Simulation summary

crystal & space group & system & theory & remark & result \\
\hline
Ti3Ge2N6 & R-3m & - & r²SCAN & - & shear modulus 85 GPa; Young's modulus 204 GPa \\
Hg2CdZn2Be3Te8 & P-4, #81 & (102) slab & r2SCAN+rVV10 & - & surface energy 0.41 J/m² \\
ordered BiSe0.5S1.5 & Cmc2_1, #36 & (131) slab & r2SCAN+rVV10 & - & surface energy 0.47 J/m² \\
Sr2SiO4 & Pnma, #62 & - & r2SCAN+U ΔSCF, scaled to measurement & - & estimated energy of Ce³⁺'s lowest 4f-5d absorption 2.57 eV \\
Cs2Cu2SnSe4 & Ibam & - & r2SCAN+rVV10 & - & energy of formation -0.79 eV per atom \\
Ra2CdO3 & Imm2, #44 & - & r2SCAN+rVV10 & - & net moment 0.00 μB per atom \\
RaPb2TeSe2 & P-3m1, #164 & (01-12) slab & r²SCAN & - & ionization potential 4.49 eV \\
CuZn7Al7GeP8S8 & Cm, #8 & - & HSE06 & - & calculated band gap with spin-orbit coupling 1.71 eV; density 3.33 g/cm³; energy above competing phases 15 meV/atom \\
CsIr2Al9 & P6/mmm, #191 & - & r²SCAN & - & density 5.31 g/cm³; energy above competing phases 27 meV/atom; cohesive energy 4.42 eV/atom; states at Fermi level 0.26 per eV per atom \\
fluorite-type BaCl2 & - & - & TDDFT on the F centre (PBE0, in an embedded cluster) & - & mean energy of the F centre's absorption band by TDDFT 2.06 eV; photon energy of the lowest part of the F centre's band by TDDFT 2.06 eV; splitting of the F centre's band by TDDFT 0.00 eV \\
NaSr4GaAs2Te3 & P2_1/c, #14 & - & r2SCANh & - & energy of formation -1.52 eV per atom \\
Ac4O3I4 & Pmm2 & - & HSE06 & - & calculated band gap 0.88 eV \\
Hg4TeSe2S & I-42m & - & r2SCAN+rVV10 & - & elongation of the equilibrium shape 1; flatness of the equilibrium shape 1.23; share of the equilibrium shape on its main form of face 41 %; mean surface energy of the equilibrium shape 0.30 J/m²; formation energy of a 5 nm particle -0.129 eV per atom; sphericity of the equilibrium shape 0.93 \\
Ag15Al16RhSe24S8 & P1, #1 & - & r2SCANh & the magnetic order is undecided & largest atomic moment 1.36 μB; magnetisation 0.02 T \\
ordered CaSe0.75S0.25 & Pm-3m, #221 & - & r2SCAN+rVV10 & - & shear modulus 39 GPa; Young's modulus 95 GPa \\
Sn & I4/mmm, #139 & - & r2SCAN+rVV10 & - & net moment 0.00 μB per atom \\
Cr5B3 & I4/mcm, #140 & (103) slab, spin polarization neglected & r²SCAN & - & surface energy 3.77 J/m² \\
Ra2ZnTeO6 & Fm-3m, #225 & - & HSEsol & - & volume 13.7 Å³ per atom \\
MnAg3In2 & Pm & (10-2) surface & r²SCAN & - & surface energy 0.81 J/m² \\
CaAl2ThO6 & P2_1/m, #11 & - & r²SCAN & - & electron self-trapping energy 0.70 eV; depth of the self-trapped electron's level 1.68 eV \\
InGa5Al2N8 & I-4m2 & - & r2SCAN+rVV10 & - & density 5.65 g/cm³; energy above competing phases 49 meV/atom; cohesive energy 4.81 eV/atom \\
SrPb5Cu2S7 & P1, #1 & - & r²SCAN & - & density 6.66 g/cm³; energy above competing phases 34 meV/atom; cohesive energy 3.73 eV/atom \\
NaCdAlF6 & P6_322, #182 & - & r2SCAN+U, scaled to measurement & - & energy of Mn²⁺'s emission from r2SCAN+U 2.51 eV \\
B1 CaS & - & (100) slab & r²SCAN & - & ionization potential 5.07 eV \\